Simulation summary

- Pt(111) bearing 3.7 terrace O per nm², etch step *PtO + *O → PtO2(g) (the Pt is an adatom, and takes O from the terrace), 1.07 nm² supercell: r2SCAN+rVV10 (remark: its electronic state is in doubt) r(Pt-O) at the TS, bond formed 2.73 Å, Pt-O interatomic distance at the saddle point, shorter of two bonds the reaction breaks 1.98 Å, Pt-O interatomic distance at the saddle point, longer of two bonds the reaction breaks 2.88 Å, lower bound on the imaginary frequency of the transition state 124 1/cm